First-principles data

hexagonal AuMg₅ in P-62m, no. 189; DFT-HSE06; near-Fermi-level density of states (DOS, window half-width ≈ 0.2 eV) 0.225 states/eV per atom
cubic ZrAuZn₂ in F-43m, no. 216; vdW-DF3-opt1; near-Fermi-level density of states (DOS, window half-width ≈ 0.2 eV) 0.360 states/eV per atom; ⟨v_F⟩ 6.317 10⁵ m/s
hexagonal Sc₃Pt₂Sn₃ in P-62m, no. 189; DFT-HSE06; near-Fermi-level density of states (DOS, window half-width ≈ 0.2 eV) 0.345 states/eV per atom
rhombohedral palladium(II) hexafluoropalladate(IV) (PdF₃) in R-3c, no. 167; DFT-r2SCAN; near-Fermi-level density of states (DOS, window half-width ≈ 0.2 eV) 0.562 states/eV per atom